DFT results

DFT (PBE) gives ordered Mg0.5Zn0.5S [Cm] (remark: doubtful: it includes the strain energy of another functional's geometry) an E_mix (ref. ZnS and MgS, both P63mc) of 6.730 meV per atom.